monoclinic NbS2Te2W (No. 8), nanosheet, 1 layer by rVV10 => energy of formation -0.50 eV/atom